When a (201)-oriented surface of NaBiSe2 (P41212) is calculated with r2SCAN+rVV10, the surface energy is 0.40 J m-2. When a (511)-oriented surface of BeS2 (Pa-3) is calculated with r2SCAN, the surface energy is 0.21 J m-2. We ran r2SCAN on a (0001)-oriented surface of WSiC2 (P63mc) and found that its surface energy is 2.53 J m-2. We ran r2SCAN+rVV10 on a (113)-oriented surface of ordered In0.5Al0.5P (P-4m2) and found that its surface energy is 1.15 J m-2. When a (0001)-oriented surface of Na2LiTaNb2O6 (P3m1) is calculated with r2SCAN (remark: may be polar), the surface energy is 1.04 J m-2. We ran r2SCAN on a (10-1)-oriented surface of Hg2CdS3 (C2) and found that its surface energy is 0.30 J m-2. We ran r2SCAN+rVV10 on a (331)-oriented surface of MgIn3N4 (P-43m) and found that its surface energy is 1.65 J m-2. When the (11-2) surface of Rb2MgGeTe4 (C2/c) is calculated with r2SCAN+rVV10 (remark: perhaps lowered by a distortion), the surface energy is 0.25 J m-2. We ran r2SCAN on a (013)-oriented surface of GeOS (I212121) and found that its surface energy is 0.64 J m-2. When a (11-23)-oriented surface of BiAsSe2 (R-3m) is calculated with PBEsol, the surface energy is 0.15 J m-2. When a (40-3)-oriented surface of NaGe2Br5 (C2) is calculated with r2SCAN+rVV10, the surface energy is 0.17 J m-2. We ran r2SCAN on the (310) surface of HgZn2Te3 (Cmc21) and found that its surface energy is 0.22 J m-2. When a (001)-oriented surface of CaMnSn (P4/nmm) is calculated with r2SCAN, the surface energy is 0.47 J m-2. When a (31-2)-oriented surface of K5CuO2(O2) (Cc) is calculated with r2SCAN+U, the surface energy is 0.36 J m-2. When a (001)-oriented surface of Pb2GeTa4O13 (P1) is calculated with r2SCAN, the surface energy is 0.88 J m-2. When a (20-1)-oriented surface of K2TlP7 (Cc) is calculated with r2SCAN+rVV10 (remark: may be polar), the surface energy is 0.41 J m-2. We ran r2SCAN+D4 on the (111) surface of Hg2Se (Cmcm) and found that its surface energy is 0.32 J m-2. We ran r2SCAN on the (130) surface of TmFe4Si2 (Pnnm) and found that its surface energy is 1.98 J m-2. When a (100)-oriented surface of BiAsSe3 (Pnma) is calculated with r2SCAN+rVV10, the surface energy is 0.26 J m-2. We ran r2SCAN on a (100)-oriented surface of Bi4WO8Te (Pnc2) (remark: may be polar) and found that its surface energy is 1.14 J m-2. When a (110)-oriented surface of Ta2W3Si10 (I4/mmm) is calculated with r2SCAN+rVV10, the surface energy is 2.68 J m-2. We ran r2SCAN+D4 on the (0001) surface of Hf2Al4C5 (R-3m) and found that its surface energy is 1.34 J m-2. We ran r2SCAN on the (100) surface of Ta10Co10AlGe9 (P-4) (no spin) and found that its surface energy is 2.81 J m-2. When the (20-1) surface of Ac2O3 (C2/m) is calculated with PBEsol, the surface energy is 0.85 J m-2.